First-principles data

reaction IrCp(CO)2* → Ir(CO)2* + (Cp)* on Ir(111) precovered with 5.0 O per nm², slab area 1.61 × 10⁻¹⁴ cm² per cell | RPBE//rev-vdW-DF2 (remark: an adsorbate's ring lies on the surface, and has nearly left its metal; DFT didn't follow the whole path) | barrier height from the adsorbed reactant to the transition state: 0.44 eV
ligand detachment from adsorbed Rh(cyclo[CCHCHCHCH])(cod) to form Rh(cod)* and cyclo[CCHCHCHCH]* on Rh(100), cod: 1,5-cyclooctadiene | RPBE//rev-vdW-DF2 (remark: an adsorbate's ring lies on the surface, and has nearly left its metal) | barrier height from the adsorbed reactant to the transition state: 0.33 eV
CH3OH* → CH2OH* + H* step on the (0001) facet of Ru precovered with 1.3 hfac per nm², 1.59 nm² cell, hfac: hexafluoroacetylacetonate | RPBE//rev-vdW-DF2 | barrier height from the adsorbed reactant to the transition state: 0.99 eV | transition-state energy relative to the separately adsorbed products: 0.92 eV
CH3OH* dissociation to CH2OH* + H* on Cl/Mo(110) with 5.3 Cl atoms/nm², slab area 1.12 × 10⁻¹⁴ cm² per cell | r2SCAN+rVV10//rev-vdW-DF2 (remark: the same calculation in rev-vdW-DF2 missed its lab check on clean surfaces' barriers; the barrier may be too high, as the path starts above the reactants' lowest state) | barrier height from the adsorbed reactant to the transition state: 1.01 eV | transition-state energy relative to that on the clean surface, both referenced to the gas phase: 0.48 eV